First-principles data

r2SCAN+rVV10 predicts that Hf₃Te₄S₂ (P3m1) has a Hf–S nearest-neighbor distance of 2.56 angstrom and a Hf–Te nearest-neighbor distance of 2.86 angstrom. r2SCAN+rVV10 shifted to the HSE06 gap gives K₂GeSe₄ (P2₁/c) a long-wavelength index of refraction of 2.26, an ε∞ of 5.13, a real part of the complex refractive index at 589 nm of 2.45, a long-wavelength refractive-index anisotropy of 0.185, a birefringence value (Δn) at λ = 589 nm of 0.207 and an Abbe's number of 6.9. DFT-r2SCAN gives Sc2Pd4In3 (P-3m1) an interband ε2 at 3 eV of 15 and an interband ε2 at 5 eV of 8.8. r2SCAN+rVV10 gives Tl₅AuCl₄ (I4/m) an average Tl Bader charge of 0.68 e, an average Au Bader charge of -0.53 e and an average Cl Bader charge of -0.71 e. DFT-r2SCAN gives CeY₃S₆ (P2₁/m) a largest sphere-integrated spin magnetisation of 0.99 μ_B. r2SCAN+rVV10 predicts that In₂AlSb₃ (I-4m2) has a theoretical min. direct gap (incl. SOC) of 0.48 eV. DFT-r2SCAN predicts that GdCo₂Si₂ (I4/mmm) has a bare Drude plasma energy of 3.15 eV, an energy of the lowest plasmon mode of 17.89 eV, a negative of the ratio of the real to the imaginary part of the permittivity at 633 nm of 0.03, a solar absorptivity of the opaque material of 47 %, a fraction of daylight transmitted by a 10-nm-thick film of 34 % and a hyperbolic window width of 0.00 eV. r2SCAN+rVV10 gives C₁₁H₁₁NO₃ (P-1) a G of 6.2 GPa, a Young's modulus of 16.2 GPa, a ν of 0.30, a mass density of 1.45 g/cm3, a bulk modulus (K) of 12.5 GPa and a universal elastic anisotropy index of 3.2. DFT-r2SCAN predicts that La₂Rh₃Ge₅ (Ibam) has a net magnetization of 0.0 Bohr magnetons per atom. DFT-r2SCAN gives MoMnCo6 (Pmm2) a ΔHf of 0.1 eV atom⁻¹. DFT-r2SCAN predicts that Cu3O2(SO4) (P21) has a volume of 11 A^3/atom. r2SCAN+rVV10 predicts that Mg₂SnI₆ (C2/m) has a ΔHf of -1.0 eV atom⁻¹. DFT-r2SCAN predicts that AgCu₂SiS₄ (I-42m) has a number of 4d electrons per silver atom in filled states of 9.8, an occupied Ag 4d band center relative to the Fermi level of -3.56 eV, a number of 3d electrons per copper atom in filled states of 9.7, an occupied Cu 3d band center relative to the Fermi level of -1.99 eV, a number of 3p electrons per silicon atom in filled states of 2.2 and a number of 3p electrons per sulfur atom in filled states of 4.8. DFT-r2SCAN gives MnTi₂S₄ (R3m) a net magnetization of 0.0 Bohr magnetons per atom. DFT-r2SCAN gives K5ScO4 (Pmmn) a CBM effective mass of 0.56 m0. r2SCAN shifted to the HSE06 gap gives TlCuFeSe2 (I-4m2) a refractive index at 589 nm (E ⊥ c) of 3.15 and a refractive index nc at 589 nm of 2.91. r2SCAN+rVV10 predicts that La₃MgO (Imm2) has a principal component of the electric field gradient at the magnesium site of -0.32 ×10²¹ V/m², a (Vxx − Vyy)/Vzz at the Mg site of 0.80, a size of the Mg NMR quadrupolar coupling CQ of 1.52 MHz, a highest pure quadrupole resonance frequency of magnesium of 0.416 MHz, a principal component of the electric field gradient at the oxygen site of 3.44 ×10²¹ V/m² and a (Vxx − Vyy)/Vzz at the O site of 0.08. r2SCAN shifted to the HSE06 gap predicts that Cs2AmTe3O12 (R-3m) has a long-wavelength index of refraction of 1.87, an ε∞ of 3.48, a real part of the complex refractive index at 589 nm of 1.91, a long-wavelength refractive-index anisotropy of 0.083, a birefringence value (Δn) at λ = 589 nm of 0.105 and an Abbe's number of 25. r2SCAN+U+rVV10 predicts that TlMnICl₂ (P2₁/m) has an electron density-of-states effective mass of 1.4 m0, a Nc at 300 K of 4.3e+19 per cm³, a spacing of the two lowest conduction bands in the spin channel of the CBM of 0.05 eV, an effective hole mass of 1.6 m0, a valence-band density-of-states effective mass of 4.6 m0 and an effective density of states at the valence band edge at 300 K of 2.5e+20 per cm³. DFT-r2SCAN predicts that RaBe2Si2O7 (Pmn21) has a hole eff. mass (c direction) of 3.9 m0, a m*h,b of 14 m0 and a hole effective mass along the a axis of 19 m0. DFT-r2SCAN gives V₅Au (Cmmm) an average Bader volume per V atom of 12.5 Å^3 and an average Bader volume per Au atom of 21.9 Å^3. DFT-r2SCAN gives Ca2LaY (P4mm) a reflectance (λ = 450 nm) of 62 %, a reflectance (λ = 550 nm) of 63 %, a reflectance (λ = 633 nm) of 61 % and a reflectance (λ = 650 nm) of 61 %. DFT-r2SCAN predicts that La3Rh2Zn2Si4 (Immm) has an elastic constant C44 of 75.1 GPa, an elastic constant C55 of 82.5 GPa and an elastic constant C66 of 87.4 GPa. r2SCAN+U+rVV10 gives RbK₂TiCl₆ (P1) an electron effective mass in a direction tilted 3 degrees from the c axis of 13 m0 and a conduction-band effective mass at 4° from the a axis of 29 m0. DFT-r2SCAN gives V₆RuRh (Cmmm) a wavelength of the dip in reflectivity of 460 nm and a reflectance at the local minimum of the reflection spectrum of 58 %. DFT-r2SCAN predicts that La₃Rh₄Zn₄ (Immm) has a bulk resistivity times mean free path along the axis where the product is largest of 34.6 ×10⁻¹⁶ Ω m². DFT-r2SCAN predicts that TiCrFeAl (F-43m) has a number of 3d electrons per titanium atom in filled states of 3.0, a titanium 3d band centre (filled states only, valence band top at zero) of -1.88 eV, a number of 3d electrons per chromium atom in filled states of 5.1, a chromium 3d band centre (filled states only, valence band top at zero) of -2.34 eV, a number of 3d electrons per iron atom in filled states of 7.0 and an iron 3d band centre (filled states only, valence band top at zero) of -1.49 eV. DFT-r2SCAN predicts that Ga₄B₆O₁₅ (R3) has an energy above hull (E_hull) of 29 meV/atom, an atomisation energy per atom of 6.00 eV atom⁻¹ and a mass density of 3.64 g/cm3. DFT-r2SCAN predicts that TaV2 (P63/mmc) has a Drude plasma energy ħΩ_p of 2.43 eV, an rms electron group velocity at EF of 2.11 ×10⁵ m/s, a bulk resistivity × electron mean free path of 20.4 ×10⁻¹⁶ Ω m², a smallest principal plasma frequency of 2.33 eV, a maximum plasma frequency of 2.48 eV and a resistivity–mean free path product along the best axis of 19.3 ×10⁻¹⁶ Ω m². r2SCAN+rVV10 gives TcI2F2 (Immm) a volume of 23 A^3/atom. r2SCAN+rVV10 predicts that C₂₂H₂₄Cl₂Cu₂F₂N₄O₁₂ (P-1) has a volume of 9 A^3/atom. r2SCAN+U gives neptunium(IV) chloride (NpCl₄) (I4₁/amd) a ΔHf of -2.0 eV atom⁻¹. Measurements on it find a formation enthalpy of -992 kJ/mol, or -2.06 eV/atom (tetragonal, 298 K).